Simulation summary

Task: estimate the r²SCAN+rVV10 result for a C atom (bonded to 4 C) of intact adsorbed tBuCOOH on adsorbate-free Mo(110) (coverage = 0.89/nm2).
Answer: shortest C–C bond length 1.53 Å, d_max(C–C) 1.54 Å and perpendicular height above the outermost heavy atom of the adsorbate-free substrate 3.4 Å